Simulation summary

Crystal & Symmetry & Method & Remark & Reaction energy ΔE for loss of nickel as the elemental solid [eV per Ni atom] \\
\hline
Ni3Pd3Si2B & P-62m & r2SCAN & the crystal is unstable & -0.97 \\